We ran PET-OMat-S (machine-learned potential) on pyrite-type copper disulphide (relaxed from Pa-3) (remark: doubtful: it includes the strain energy of another functional's geometry) and found that its ΔHf is -0.10 eV per atom.
When Cd₃P₂ (tricadmium diphosphide) (Pn3̄m) is calculated with r²SCAN, the ΔHf is 0.05 eV per atom. Experiment gives Cd3P2 (P42/nmc) a formation enthalpy of -113 kJ/mol (298 K).
When CuScW2O8 (P2) is calculated with GGA-PBE, the ΔHf is -2.27 eV per atom.
When GeHf₃O₈ (Pm3̄m) is calculated with r²SCAN, the ΔHf is -3.09 eV per atom.
When O₈Si₃Zr (P3m1) is calculated with GGA-PBEsol, the ΔHf is -2.91 eV per atom.
When CoHgZr₄ (I422) is calculated with GGA-PBEsol, the ΔHf is -0.18 eV per atom.
We ran PBE+D4 on Cd₆S₃Se₂Te (Cm) (remark: doubtful: it includes the strain energy of another functional's geometry) and found that its ΔHf is -0.63 eV per atom.
We ran GGA-PBE on 6H-carborundum (P6₃mc) and found that its ΔHf is -0.27 eV per atom. As measured, SiC (P63mc) has a formation enthalpy of -65.2 kJ/mol (6H, 298 K).
We ran GGA-PBE on Al₃NiRu (I4mm) and found that its ΔHf is -0.61 eV per atom.
We ran r²SCAN on CoOPdSe (R3m) (remark: doubtful: it includes the strain energy of another functional's geometry) and found that its ΔHf is -0.43 eV per atom.
We ran GGA-PBEsol on Hf2ZrSiO8 (Pmm2) and found that its ΔHf is -3.04 eV per atom.
We ran RPBE+SOC on SnGe13 (Cm) (remark: doubtful: it includes the strain energy of another functional's geometry) and found that its ΔHf is 0.02 eV per atom.
We ran PW91 on S₂SeZn₃ (P3m1) (remark: doubtful: it includes the strain energy of another functional's geometry) and found that its ΔHf is -0.80 eV per atom.
We ran GGA-PBEsol on Pt2Mg3 (P63/mmc) and found that its ΔHf is -0.53 eV per atom.
When MoO₁₂W₃ (Pmm2) is calculated with r²SCAN, the ΔHf is -2.24 eV per atom.
When AsCu₄GaO₈ (I4̄m2) is calculated with GGA-PBEsol, the ΔHf is -0.89 eV per atom.
When Ag₅Cl₃I₂ (Immm) is calculated with GGA-PBE (remark: doubtful: it includes the strain energy of another functional's geometry), the ΔHf is -0.39 eV per atom.
We ran GGA-PBE on Ag₂AlGaSe₄ (Ama2) and found that its ΔHf is -0.46 eV per atom.
We ran MS2 on InGaAl2O6 (R3) (R3 order with 88% unlike pairs) (remark: doubtful: it includes the strain energy of another functional's geometry) and found that its ΔHf is -2.52 eV per atom.
When PtRu₃Si₅V (P4mm) is calculated with r²SCAN, the ΔHf is -0.45 eV per atom.
When CsInTe₃ (P2₁/c) is calculated with r²SCAN+D3(BJ) (remark: doubtful: it includes the strain energy of another functional's geometry), the ΔHf is -0.70 eV per atom.
When YOBiS2 (P4/nmm) is calculated with r²SCAN+D3(BJ), the ΔHf is -2.01 eV per atom.
When Ge₂O₆SiZr (Pmm2) is calculated with SevenNet-0 (machine-learned potential), the ΔHf is -2.06 eV per atom.
When Au₅Pd₃Sn₈ (P3̄m1) is calculated with PET-OMat-S (machine-learned potential), the ΔHf is -0.32 eV per atom.
When Al₂GaN₄Sc (P3m1) is calculated with PW91 (remark: doubtful: it includes the strain energy of another functional's geometry), the ΔHf is -1.17 eV per atom.
We ran DFT-LDA on Sr3HfZr2O9 (Cmmm) (remark: doubtful: it includes the strain energy of another functional's geometry) and found that its ΔHf is -3.69 eV per atom.
When Ge₄SSe₃ (Pm) is calculated with rev-vdW-DF2, the ΔHf is -0.28 eV per atom.
We ran GGA-PBEsol on CuOSeV (Pmm2) and found that its ΔHf is -0.88 eV per atom.
We ran WC on As₃GaInSc (P3m1) (remark: doubtful: it includes the strain energy of another functional's geometry) and found that its ΔHf is -0.39 eV per atom.
We ran GGA-PBEsol on LuScSi2O7 (C2) (remark: doubtful: it includes the strain energy of another functional's geometry) and found that its ΔHf is -3.21 eV per atom.
We ran r²SCAN on HfO₈TiZr₂ (C222) (remark: doubtful: it includes the strain energy of another functional's geometry) and found that its ΔHf is -3.68 eV per atom.
When BiO₆Pb₂Ta (R3̄) is calculated with GGA-PBEsol, the ΔHf is -1.78 eV per atom.